At the HSE level, a N3≡Ga• dangling bond near the Si$_{3}$N$_{4}$/GaN(1-100) interface (in the GaN, 0.6 Å away from interface 1) (remark: one site in one model) shows a net spin moment (charge state 0) of 1 μB, a length of the Ga atom's shortest bond, to N (charge state 0) of 1.997 Å, an intrinsic atomic orbital (IAO) charge of the Ga atom (charge state 0) of 0.55 e and a largest Hirshfeld spin of one atom, on Ga (charge state 0) of 0.45 μB.